First-principles data

Y2Se3 (space group Fddd), O on Se's site, site 16e at 0.37 0.12 0.12, in the growth that favours it most | r2SCAN+rVV10 with HSE06 band edges | energy of defect formation with the Fermi level at the gap centre 1.25 eV
triclinic C20H10BF2N3S4 (space group P-1), fluorine vacancy, Wyckoff 2i, at 0.4 0.78 0.13 in direct coordinates | HSE | (+1/0) defect level above the top of the valence band 0.57 eV | (+1/0) defect level below the bottom of the conduction band 1.82 eV
rhombohedral CdInPSe (space group R3m), oxygen at the phosphorus position | r2SCAN+rVV10 with HSE06 band edges | (+1/0) defect level above the top of the valence band 1.23 eV | (+1/0) defect level below the bottom of the conduction band 0.13 eV
monoclinic Zn2Sn2AsP3 (space group C2), oxygen at the arsenic position, at the chemical potential limit most favorable to the defect | r2SCAN with HSE06 band edges | energy of defect formation with the Fermi level at the gap centre 1.96 eV